Calculated properties

formula & functional & bond dissociation enthalpy (BDE) at 298 K [kJ mol⁻¹] \\
\hline
gas-phase reaction SnMe2Cl2 → SnMe2Cl + Cl & r2SCAN-D4//PBE0-D3(BJ) & 389.7 \\